Simulation summary

r2SCAN+rVV10 predicts that ZrGaCuTe3 (space group #11) has a formation energy of -0.55 eV/atom.
r²SCAN predicts that Mn3CrTa4 (space group #123) has a formation energy of -0.08 eV/atom.
r2SCAN+U predicts that Fe4O5F3 (space group #7) has a formation energy of -1.87 eV/atom.
r²SCAN predicts that Au3Ba6Ge (space group #11) has a formation energy of -0.62 eV/atom.